First-principles data

| Compound | System | Functional | Result |
|---|---|---|---|
| [RuF(OH)4(H2O)]⁻ in aqueous solution | geometry: octahedral, multiplicity: 3 | ωB97M-V/SMD//B3LYP-D4 with no outer waters | Wiberg bond order from Ru to F 0.43; lowest Wiberg bond order from Ru to hydroxide 0.55; highest Wiberg bond order from Ru to hydroxide 0.68; Wiberg bond order from Ru to water 0.24 |
| [RuF(OH)2(H2O)3] in water | octahedral, S = 1/2 | ωB97M-V/SMD//B3LYP-D4 with no outer waters | Wiberg bond order from Ru to F 0.36; lowest Wiberg bond order from Ru to hydroxide 0.60; highest Wiberg bond order from Ru to hydroxide 0.66; lowest Wiberg bond order from Ru to water 0.24; highest Wiberg bond order from Ru to water 0.30 |